Simulation summary

1. calcium bromide (010) deposited on SrAu2O4(112): r²SCAN+rVV10 with HSE06 band edges Ev(film) - Ev(substrate) -0.383 eV, Ec(film) - Ec(substrate) 2.37 eV
2. P-3m1 MgI2(01-11) on P4/mmm K2PtCl4(111), fit 2: r²SCAN+rVV10 with HSE06 band edges Ev(film) - Ev(substrate) 0.0329 eV, Ec(film) - Ec(substrate) 1.10 eV